Computed values

formula  case  method  remark  quadrupole coupling C_Q of ¹⁷O [MHz]  field-gradient asymmetry η
amorphous phase of InGaZnO₄ (270 K/ps quench)  O atom (bonded to 2 In and 1 Ga at 1.83 to 2.23 Å), defect-free, melt-quenched sample 7  DFT (r2SCAN)  such values missed their lab check; a learned potential made the glass  5.00  0.54